Calculated properties

At the r2SCAN+rVV10 level, SiCl4 on clean NiSi(010) (Pnma setting, b the shortest axis) (adsorbed without dissociation, 0.89/nm²) (remark: not checked against measurements; the thin slab distorts; the surface is metastable, as it has a lower form; at best metastable, as a reacted form is lower in r2SCAN+rVV10) shows a ΔE_ads (negative means binding) of -1.40 eV. According to PBEsol + a wind-force scattering model, a single Si self-diffusion hop by the vacancy mechanism in zirconium disilicide (ZrSi2) (Cmcm, No. 63) (3.48 Å hop, Δr = (-0.5, 0.2, 0) in fractional coordinates, Si 4c site (NN Si, 2.39 Å) → Si 4c site (NN Si, 2.60 Å)) (remark: the same calculation in r2SCAN missed its lab check; the scattering model may not suit this case; the calculated sign isn't robust; its sign is often wrong in transition metals) has an electron-wind coefficient K = Z*_wind ρ for current along the jump (negative for a push along the electron flow) of -21 μΩ-cm. According to rev-vdW-DF2, the BF3 adsorbate on Mo(110) has a nearest surface Mo distance from adsorbate F of 2.35 Å, a nearest surface Mo distance from adsorbate B of 2.47 Å and a maximum F–B bond distance in the adsorbate of 1.42 Å. According to r2SCAN on HSE06 geometries, substitutional C on the Si site neighboring a Si vacancy in α-quartz silica (charge -3, spin 1/2, about C1 symmetry, nucleus: Si with 4 O at 1.58 to 1.65 Å, 3.59 Å from the atom with the most spin) (remark: HSE06, which gave the structure, may spread the hole too far) has a spin-up minus spin-down electron count in the atom's Voronoi cell of 0.013 electrons. At the PBE0-D3(BJ) level, the gas-phase reaction Se(OiPr)2 → SeH(OiPr) + Me2CO shows a modulus of the imaginary harmonic frequency of the transition structure of 525 1/cm, a breaking C-H bond length in the transition state of 1.245 Å, a breaking Se-O bond length in the transition state of 2.003 Å and a dTS(Se-H), forming bond of 1.756 Å. According to B2GP-PLYP-D3(BJ)//ωB97X-D3(BJ), the gas-phase dissociative ionization e⁻ + AsH2(NEt2) → AsH(NEt2) + H⁺ + 2 e⁻ (remark: not checked against measurements) has a thermochemical reaction threshold ΔE(0 K) of 16.28 eV. According to DFT (r2SCAN), SrHg (Pm-3m) has a cell length a of 3.968 Å. When it is measured, a = 3.922 Å (cubic). According to DFT-PBEsol, Mo on Al's site in Al3Sc (Pm-3m) (remark: not checked against measurements) has a formation energy relative to the most stable Mo site in the extreme Al-rich limit, where a native defect has zero formation energy of 1.76 eV, a formation energy relative to the most stable Mo site in the extreme Sc-rich limit, where a native defect has zero formation energy of 0.00 eV and a defect formation energy relative to the lowest-energy Mo site, with chemical potentials halfway between their extremes of 0.07 eV. At the rev-vdW-DF2 level, *SiBr2I → *SiBr2 + *I on C54-TiSi2(111) (Si-terminated) (remark: this method missed its lab check) shows an ETS − EIS, with the adsorbed reactant as initial state of 0.08 eV. According to RPBE//rev-vdW-DF2, SiH2I2* → SiHI2* + H* on the Si-terminated NbSi2(10-12) surface (remark: it probably has a faster way to split; no saddle, as the path falls straight to the products; further bonds break past the saddle) has an energy of the highest point on the proposed path relative to the gas-phase reactant of -0.13 eV. At the ωB97X-D3(BJ) level, the reactant complex of the gas-phase ligand exchange Ir(EtCp)(cod) + Al(CH3)3 → Ir(CH3)(cod) + Al(EtCp)(CH3)2 (singlet; cod: 1,5-cyclooctadiene) shows an Ir-C internuclear distance for the bond broken in going from reactants to products of 2.20 Å, an Ir–C Mayer BO (bond cleaved in the reaction) of 2.00, an Al-C internuclear distance for the bond broken in going from reactants to products of 1.97 Å, an Al–C Mayer BO (bond cleaved in the reaction) of 1.05, an Ir–C separation for the bond created by the reaction of 4.61 Å and an iridium-carbon bond order from Mayer analysis for the bond that the reaction forms of 0.00. At the hybrid DFT (HSE06) level, substitutional N on the O site in bixbyite indium(III) oxide (minimum-energy configuration at every charge state) (remark: not checked against measurements) shows a charge-state transition level (1-/0) referenced to the VBM of 1.93 eV, a pressure coefficient of ε(0/-1) − EV of 6 meV/GPa and a rate of change with pressure of EC − ET for the (0/-1) level of 32 meV/GPa. According to B2GP-PLYP-D3(BJ)//ωB97X-D3(BJ), the gas-phase ion-pair formation e⁻ + SiMe3(NEtMe) → SiMe2(NEtMe)⁺ + CH3⁻ + e⁻ (remark: not checked against measurements) has a thermochemical reaction threshold ΔE(0 K) of 9.12 eV. According to DFT (r2SCAN), a Zr interstitial in CuAu-type As2GaIn (ordered phase of the alloy, lowest-energy point on the hopping path) (remark: not checked against measurements) has a relaxation volume for q = +2, EF at the VBM of 36.1 Å^3 and a relaxation volume for q = +2, EF at the CBM of 66.9 Å^3. According to HISS, substitutional Si on the Ga site neighboring an O vacancy in IGZO (InGaZnO4) (P2/m, No. 10) (ordered-cation cell, O site, neighbours 1 Ga + 3 In, d_avg = 2.15 Å, M = 1 μB (q = +2), M = 0 μB (q = +1), metastable at q = +1) (remark: one charge is never the lowest (negative U); the pair isn't bound at some charges; such values missed their lab check) has a reorganisation energy λ for q = +2, starting at the q = +1 equilibrium geometry of 1.16 eV, a Huang–Rhys factor on the q = +2 potential energy surface, starting from the q = +1 structure of 48, an effective phonon energy ħΩ in charge state +2, along the +2/+1 configuration coordinate of 20 meV, a reorganisation energy λ for q = +1, starting at the q = +2 equilibrium geometry of 0.83 eV, a Huang–Rhys factor on the q = +1 potential energy surface, starting from the q = +2 structure of 31 and an effective phonon energy ħΩ in charge state +1, along the +2/+1 configuration coordinate of 21 meV. According to LDA on r2SCAN+rVV10 geometries, a free-standing (011) film of 8 cation layers cut from polar orthorhombic (Pca21) HfO2 (polar axis c, with 1 × (O replaced by NH) on each face per 37 Å² cell) (remark: not checked against measurements; includes the effect of the field from its faces' net charge; it may have no barrier to the lower form; only metastable) has a slab excess energy over the bulk crystal and isolated NH3 and H2O at 0 K, divided by the combined area of both faces of 2.376 J/m² and an excess energy over the bulk monoclinic (P21/c) polymorph and free NH3 and H2O molecules at 0 K of 736.9 meV per cation. According to DFT (r2SCAN), Cu substituting for Ru at the Σ9 (221)[1-10] symmetric tilt grain boundary in CsCl-type RuAl (substituting for Ru 2.9 Å from the boundary plane, one solute atom per 0.80 nm²) (remark: not checked against measurements) has a solute segregation energy, referenced to a substitutional site in bulk RuAl (negative values favour segregation) of -0.18 eV. At the r2SCAN+rVV10 level, GaN constrained to the flat-layered hexagonal structure and containing 12.5% Be on a cation basis plus compensating V_N on 4.17% of the N sublattice (zero stress, one Ga42Be6N46 special quasirandom structure (SQS)) shows an effective coordination number of Ga of 3.6, an average bond length lav of Ga of 1.939 Å, an effective coordination number of Be of 2.5, an average bond length lav of Be of 1.665 Å, an effective coordination number of N of 3.3 and an average bond length lav of N of 1.884 Å. According to ωB97X-D3(BJ), gaseous TeF2⁺ (doublet, cation of: tellurium difluoride) has a zero-point energy EZP of 0.108 eV. According to RPBE ΔSCF on r2SCAN+rVV10 geometries, a Ta atom (in C8H24N4Ta; bonded to 4 N, and to Ru of the surface) of reacted Ta(NMe2)5 (split into C8H24N4Ta (on Ru) and C2H6N (on Ru)) on pristine Ru(0001) (at a coverage of 0.99/nm²) (remark: its lab check passed, but had no case like this; its calibration, in a metal, may not carry over; other products may be lower; less sure for a transition metal in a compound) has a BE(Ta 4f7/2) relative to the Fermi edge with single-line experimental calibration of 23.75 eV. According to r2SCAN+rVV10, an O atom (bonded to C, and to Si of the surface; O-C 1.31 Å, O-surface Si 1.83 Å) of intact adsorbed Mo(CO)6 on bare Si(100), with buckled dimers (p(2×2)) (coverage 0.85 per nm²) (remark: at best metastable, as a reacted form is lower) has a z coordinate relative to the highest non-hydrogen atom of the slab without adsorbate of 1.3 Å. At the PBE0-D3(BJ)//ωB97X-D3(BJ) level, the gas-phase dissociative electron attachment e⁻ + MoF5Cl → MoF4Cl + F⁻ (remark: not checked against measurements) shows a thermochemical reaction threshold ΔE(0 K) of 0.08 eV. According to ωB97X-D3(BJ), gaseous BH2 (name: boron dihydride) has a harmonic frequency ω_1 (of 3 modes, lowest first) of 998 1/cm, a harmonic frequency ω_2 (of 3 modes, lowest first) of 2593 1/cm and a harmonic frequency ω_3 (of 3 modes, lowest first) of 2760 1/cm. At the rev-vdW-DF2 level, an adlayer of atomic B on Ir(111) (1.03 nm² cell) (remark: the surface itself rearranges) shows an E_form per adsorbate (mean, 13.6 nm⁻², reference states BH3(g), H2(g)) of -1.23 eV, an E_form per adsorbate (mean, 15.5 nm⁻², reference states BH3(g), H2(g)) of -1.23 eV, an E_form per adsorbate (mean, 17.4 nm⁻², reference states BH3(g), H2(g)) of -1.22 eV and an E_form per adsorbate (mean, 21.3 nm⁻², reference states BH3(g), H2(g)) of -1.19 eV.